Ca2TiSiO6 (Fm-3m) by r2SCAN meta-GGA → bulk-to-shear modulus ratio 1.57, speed of longitudinal sound waves 9.90 km/s, transverse elastic wave velocity v_t 5.81 km/s, average sound velocity 6.44 km/s, T_D 884 K, minimum phonon thermal conductivity 2.5 W m⁻¹ K⁻¹